According to r2SCAN+rVV10, amorphous Si:H (22 at.% H, density 2.140 g/cm³) (remark: a learned potential made the glass) has a P of 2.5 GPa.

At the r2SCAN+rVV10 level, amorphous Si₀.₅₃₈C₀.₂₅₃N₀.₂₀₉:H (9 at.% H, density 2.643 g/cm³) (remark: a learned potential made the glass) shows a P of -5.5 GPa.

At the r2SCAN+rVV10 level, amorphous Si₀.₈₃₁C₀.₁₆₉:H (29 at.% H, density 2.250 g/cm³) (remark: a learned potential made the glass; the alloy has partly unmixed) shows a P of 4.7 GPa.

According to r2SCAN+rVV10, amorphous C35H34Si31 at 2.326 g/cm³ (remark: a learned potential made the glass) has a P of 0.7 GPa.

According to r2SCAN+rVV10, amorphous B₀.₉₃₂N₀.₀₆₈:H (27 at.% H, density 1.439 g/cm³) (remark: a learned potential made the glass) has a P of -1.3 GPa.

At the r2SCAN+rVV10 level, amorphous SiC₁.₅₆₄ (density 2.719 g/cm³) (remark: a learned potential made the glass) shows a P of -6.3 GPa.

According to r2SCAN+rVV10, amorphous Si₀.₃₅₈C₀.₄₂N₀.₂₂₂:H (19 at.% H, density 2.584 g/cm³) (remark: a learned potential made the glass) has a P of 0.5 GPa.

At the r2SCAN+rVV10 level, amorphous B₀.₃₀₁C₀.₆₉₉:H (7 at.% H, density 1.862 g/cm³) (remark: a learned potential made the glass) shows a P of -2.5 GPa.

At the r2SCAN+rVV10 level, amorphous C37Si32N31 at 2.604 g/cm³ (remark: a learned potential made the glass) shows a P of -3.0 GPa.

According to r2SCAN+rVV10, amorphous Si₀.₁₂₅C₀.₇₈₇N₀.₀₈₈:H (20 at.% H, density 2.733 g/cm³) (remark: a learned potential made the glass; the glass is under strong stress) has a P of 14.2 GPa.

According to r2SCAN+rVV10, amorphous Si-O (7 at.% O, balance Si, density 2.376 g/cm³) (remark: a learned potential made the glass) has a P of 1.6 GPa.

At the r2SCAN+rVV10 level, amorphous C50Si50 at 2.539 g/cm³ (remark: a learned potential made the glass; the glass is under strong stress) shows a P of -12.7 GPa.

According to r2SCAN+rVV10, amorphous SiC₁₅.₆₆₇ (density 2.103 g/cm³) (remark: a learned potential made the glass) has a P of -3.8 GPa.

At the r2SCAN+rVV10 level, amorphous Si₀.₈₁₈N₀.₁₈₂:H (34 at.% H, density 2.168 g/cm³) (remark: a learned potential made the glass) shows a P of 3.6 GPa.

At the r2SCAN+rVV10 level, a-Si–B–C–H (37 at.% Si, 18 at.% B, 5 at.% C and 40 at.% H, 1.777 g/cm3) (remark: a learned potential made the glass; the alloy has partly unmixed) shows a P of 0.7 GPa.

According to r2SCAN+rVV10, amorphous carbon (density 3.079 g/cm³) (remark: a learned potential made the glass) has a P of 4.4 GPa.